DFT results

| Compound | Space group | Case | Theory | Result |
|---|---|---|---|---|
| VIrSi | F-43m, no. 216 | - | r2SCAN | calculated bandgap energy 0.46 eV |
| LiAgCdGeS4 | I-4 | - | r2SCAN | density 4.03 g/cm^3; signed distance to the hull of all other phases (positive above) -1 meV/atom; E_coh 3.38 eV/atom |
| Cu₂TaO₄ | P-1, no. 2 | - | r2SCAN+U+rVV10 | density 7.84 g/cm^3 |
| Bi2TiO5 | Cmc21 | (100) surface | r2SCAN | surface formation energy 0.75 J/m^2 |